Crystal & Case & Method & Remark & Result \\
\hline
amorphous InZnO_x (In/Zn = 1/2) & O atom (bonded to 1 In and 3 Zn; 1.79 Å from the defect) at an O vacancy (charge +2; the missing O was bonded to 1 In and 3 Zn; nearest metals Zn at 1.6 Å, Zn at 2.2 Å, Zn at 2.2 Å, In at 3.2 Å and In at 3.3 Å) & LAK on r²SCAN geometries & such values missed their lab check; a learned potential made the glass; includes a lasting rearrangement of the glass & quadrupole coupling C_Q of ¹⁷O -2.64 MHz \\
amorphous Ga-Zn oxide (Ga:Zn = 5:1) & O atom (bonded to 2 Ga and 2 Zn; 3.66 Å from the defect) at an O vacancy (charge +2; the missing O was bonded to 2 Ga and 1 Zn; nearest metals Zn at 2.2 Å, Ga at 2.4 Å, Ga at 2.9 Å, Zn at 3.3 Å and Ga at 3.3 Å) & HSE06 on r²SCAN geometries & such values missed their lab check; a learned potential made the glass; includes a lasting rearrangement of the glass & quadrupole coupling C_Q of ¹⁷O -1.97 MHz \\
amorphous InGaO_x (In/Ga = 1/2) & O atom (bonded to 3 Ga at 1.88 to 1.93 Å), quenched, defect-free, sample ID 6 & r2SCAN meta-GGA & such values missed their lab check; a learned potential made the glass & quadrupole coupling C_Q of ¹⁷O 6.17 MHz; field-gradient asymmetry η 0.62 \\
amorphous InZnO_x (In/Zn = 2/1) & O atom (bonded to 3 In and 1 Zn at 1.93 to 2.23 Å), quenched, defect-free, sample ID 6 & HSE06 on r²SCAN geometries & such values missed their lab check; a learned potential made the glass & quadrupole coupling C_Q of ¹⁷O 1.91 MHz \\
amorphous GaZnO_x (Ga/Zn = 2/1) & O atom (of a hydroxyl; neighbours Zn at 2.03 Å (which has 4 O), Ga at 2.04 Å (5 O), Zn at 2.15 Å (4 O); H at 0.970 Å; 0.97 Å from the defect) at interstitial H (charge -1; as a hydroxyl; nearest metals Ga at 2.4 Å, Zn at 2.4 Å, Zn at 2.5 Å, Ga at 3.0 Å and Ga at 3.4 Å) & LAK on r²SCAN geometries & such values missed their lab check; a learned potential made the glass; metals trap two of the electrons; includes a lasting rearrangement of the glass & quadrupole coupling C_Q of ¹⁷O -5.91 MHz; field-gradient asymmetry η 0.58 \\
amorphous GaZnO_x (Ga/Zn = 1/5) & O atom (bonded to 4 Zn; 3.25 Å from the defect) at an O vacancy (charge 0; the missing O was bonded to 4 Zn; nearest metals Zn at 1.6 Å, Zn at 1.7 Å, Zn at 1.7 Å, Zn at 2.0 Å and Zn at 3.1 Å) & LAK on r²SCAN geometries & such values missed their lab check; a learned potential made the glass & quadrupole coupling C_Q of ¹⁷O 2.49 MHz \\
amorphous In-Zn oxide (In:Zn = 5:1) & O atom (bonded to 3 In and 1 Zn; 3.98 Å from the defect) at interstitial H (charge +1; as a hydroxyl; nearest metals Zn at 2.5 Å, In at 2.6 Å, In at 2.6 Å, In at 3.0 Å and Zn at 3.2 Å) & LAK on r²SCAN geometries & such values missed their lab check; a learned potential made the glass & quadrupole coupling C_Q of ¹⁷O -1.91 MHz \\
amorphous InGaO_x (In/Ga = 1/5) & O atom (bonded to 3 Ga; 2.64 Å from the defect) at interstitial H (charge +1; as a hydroxyl; nearest metals Ga at 2.5 Å, Ga at 2.6 Å, In at 2.7 Å, Ga at 3.2 Å and Ga at 3.4 Å) & HSE06 on r²SCAN geometries & such values missed their lab check; a learned potential made the glass; includes a lasting rearrangement of the glass & quadrupole coupling C_Q of ¹⁷O 7.13 MHz \\
amorphous In2O3 & O atom (bonded to 3 In; 3.70 Å from the defect) at interstitial H (charge +1; as a hydroxyl; nearest metals In at 2.6 Å, In at 2.6 Å, In at 2.6 Å, In at 2.7 Å and In at 2.8 Å) & r2SCAN meta-GGA & such values missed their lab check; a learned potential made the glass & quadrupole coupling C_Q of ¹⁷O 4.66 MHz; field-gradient asymmetry η 0.47 \\
amorphous Ga2O3 & O atom (bonded to 4 Ga; 3.47 Å from the defect) at an O vacancy (charge 0; the missing O was bonded to 3 Ga; nearest metals Ga at 1.4 Å, Ga at 1.8 Å, Ga at 2.2 Å, Ga at 2.8 Å and Ga at 3.0 Å) & r2SCAN meta-GGA & such values missed their lab check; a learned potential made the glass & quadrupole coupling C_Q of ¹⁷O 2.38 MHz; field-gradient asymmetry η 0.62 \\
a-InGaZnO (In:Ga:Zn = 2:3:1) & O atom (bonded to 2 In and 1 Ga; 3.00 Å from the defect) at interstitial H (charge +1; as a hydroxyl; nearest metals Ga at 2.5 Å, In at 2.6 Å, In at 2.6 Å, In at 2.8 Å and Zn at 3.2 Å) & r2SCAN meta-GGA & such values missed their lab check; a learned potential made the glass; includes a lasting rearrangement of the glass & quadrupole coupling C_Q of ¹⁷O 4.60 MHz; field-gradient asymmetry η 0.51 \\
amorphous In-Ga oxide (In:Ga = 2:1) & O atom (bonded to 2 In and 2 Ga; 2.44 Å from the defect) at an O vacancy with one H 2.8 Å away (charge -1; as H on metal; the missing O was bonded to 2 In and 2 Ga; the metals nearest to the vacant site are In at 1.8 Å, Ga at 1.9 Å, In at 2.2 Å, Ga at 2.5 Å and Ga at 3.6 Å) & HSE06 on r²SCAN geometries & such values missed their lab check; a learned potential made the glass; metals trap two of the electrons, and in HSE06 such forms are almost never as stable as charge +1; includes a lasting rearrangement of the glass & quadrupole coupling C_Q of ¹⁷O -2.97 MHz \\
amorphous InGaZnO4 with a low mass density of 5.53 g cm⁻³ & O atom (bonded to 2 In, 1 Ga and 1 Zn; to 1 In, 1 Ga and 1 Zn without the defect; 3.37 Å from the defect) at an O vacancy with one H 2.2 Å away (charge -1; as H on metal; the missing O was bonded to 2 In and 1 Ga; the metals nearest to the vacant site are In at 1.4 Å, In at 1.9 Å, Ga at 2.9 Å, Zn at 3.0 Å and Ga at 3.1 Å) & LAK on r²SCAN geometries & such values missed their lab check; a learned potential made the glass; it may ionize in a larger cell; metals trap two of the electrons, and in HSE06 such forms are almost never as stable as charge +1 & quadrupole coupling C_Q of ¹⁷O 4.04 MHz \\
amorphous InGaO_x (In/Ga = 1/1) & O atom (bonded to 2 In and 1 Ga at 1.88 to 2.15 Å), quenched, defect-free, sample ID 6 & r2SCAN meta-GGA & such values missed their lab check; a learned potential made the glass & quadrupole coupling C_Q of ¹⁷O 4.47 MHz; field-gradient asymmetry η 0.64 \\
amorphous GaZnO_x (Ga/Zn = 1/2) & O atom (bonded to 4 Zn; 2.78 Å from the defect) at an O vacancy with one H 3.9 Å away (charge -1; as H on metal; the missing O was bonded to 1 Ga and 3 Zn; the metals nearest to the vacant site are Zn at 1.5 Å, Zn at 1.6 Å, Zn at 1.8 Å, Zn at 2.0 Å and Zn at 3.3 Å) & r2SCAN meta-GGA & such values missed their lab check; a learned potential made the glass; metals trap two of the electrons, and in HSE06 such forms are almost never as stable as charge +1 & quadrupole coupling C_Q of ¹⁷O 3.12 MHz; field-gradient asymmetry η 0.80 \\
amorphous GaZnO_x (Ga/Zn = 1/1) & O atom (bonded to 2 Ga and 1 Zn at 1.83 to 1.95 Å), quenched, defect-free, sample ID 8 & HSE06 on r²SCAN geometries & such values missed their lab check; a learned potential made the glass & quadrupole coupling C_Q of ¹⁷O 5.80 MHz \\
a-InGaZnO (In:Ga:Zn = 1:3:6) & O atom (bonded to 4 Zn at 1.94 to 2.02 Å), quenched, defect-free, sample ID 7 & HSE06 on r²SCAN geometries & such values missed their lab check; a learned potential made the glass & quadrupole coupling C_Q of ¹⁷O 2.38 MHz \\
amorphous InZnO_x (In/Zn = 1/5) & O atom (bonded to 4 Zn; 3.79 Å from the defect) at interstitial H (charge -1; as a hydroxyl; nearest metals Zn at 2.4 Å, Zn at 2.5 Å, Zn at 2.7 Å, Zn at 2.8 Å and In at 2.8 Å) & r2SCAN meta-GGA & such values missed their lab check; a learned potential made the glass; it may ionize in a larger cell; metals trap two of the electrons, and in HSE06 such forms are almost never as stable as charge +1; includes a lasting rearrangement of the glass & quadrupole coupling C_Q of ¹⁷O 1.35 MHz; field-gradient asymmetry η 0.65 \\
a-InGaZnO (In:Ga:Zn = 1:4:1) & O atom (bonded to 2 Ga and 1 Zn; 3.79 Å from the defect) at an O vacancy (charge +2; the missing O was bonded to 1 In, 1 Ga and 1 Zn; nearest metals Ga at 2.4 Å, Zn at 2.6 Å, In at 2.6 Å, Ga at 2.8 Å and Ga at 2.9 Å) & HSE06 on r²SCAN geometries & such values missed their lab check; a learned potential made the glass & quadrupole coupling C_Q of ¹⁷O 6.29 MHz \\
a-InGaZnO (In:Ga:Zn = 3:2:1) & O atom (bonded to 2 In, 1 Ga and 1 Zn at 1.97 to 2.19 Å), quenched, defect-free, sample ID 6 & r2SCAN meta-GGA & such values missed their lab check; a learned potential made the glass & quadrupole coupling C_Q of ¹⁷O 1.79 MHz; field-gradient asymmetry η 0.57 \\
amorphous In-Ga-Zn oxide (In:Ga:Zn = 2:1:3) & O atom (bonded to 1 In and 2 Ga; to 2 In and 2 Ga without the defect; 3.69 Å from the defect) at an O vacancy with one H 3.7 Å away (charge +1; as H on metal; the missing O was bonded to 3 In and 2 Zn; the metals nearest to the vacant site are Zn at 2.2 Å, In at 2.2 Å, In at 2.3 Å, In at 2.5 Å and Zn at 2.5 Å) & LAK on r²SCAN geometries & such values missed their lab check; a learned potential made the glass; the sign means little, as η is near 1 & quadrupole coupling C_Q of ¹⁷O -3.56 MHz \\